Calculated properties

According to PBE+U, VCuRb4F8 (P4/mmm) has a magnetic moment per atom of 0.26 μ_B/atom.
According to LDA+U, Bi2CoGeO6 (R3) (-2.25% (0001) biaxial strain) has a magnetic moment per atom of 0.30 μ_B/atom.
At the PBE+U level, Co3CaCs4F12 (P1) shows a magnetic moment per atom of 0.15 μ_B/atom.
According to PBE, MnFe3Co2Ni2 (Fmmm) (-1% biaxial strain in the (001) plane) has a magnetic moment per atom of 2.04 μ_B/atom.
According to RPBE, MnCrTl2Cl6 (P4/mmm) has a magnetic moment per atom of 0.90 μ_B/atom.
At the PBE+U level, VZnTlO4 (P21) shows a magnetic moment per atom of 0.00 μ_B/atom.
At the PBEsol level, PdPt2Fe (Pmmm) (in the FePt2Ni lattice) shows a magnetic moment per atom of 0.87 μ_B/atom.
At the MS2 level, Mn2ZnO4 (Imma) (+1% (001) biaxial strain) shows a magnetic moment per atom of 0.29 μ_B/atom.
At the AM05 level, CuCo7 (C2/m) (+1% strain applied along the [001] axis) shows a magnetic moment per atom of 1.41 μ_B/atom.
At the PBEsol level, CoFe3B4 (Pm) (-3.6% strain applied along the [010] axis) shows a magnetic moment per atom of 0.43 μ_B/atom.
According to PBE, Sc5Mn2Cd4 (Pbam) has a magnetic moment per atom of 0.46 μ_B/atom.
At the PBEsol level, TiVN2 (P-3m1) (remark: doubtful) shows a magnetic moment per atom of 0.07 μ_B/atom.